Simulation summary

Q: What does r²SCAN give for Ba2IrO5 in Pnma, No. 62 (remark: without LO-TO splitting)?
A: The top zone-centre optical mode is 737 cm-1.

Q: What does r²SCAN give for Na3Cu(NO3)(P2O7)·3H2O in P21/m, No. 11 (remark: without LO-TO splitting)?
A: The top zone-centre optical mode is 3727 cm-1.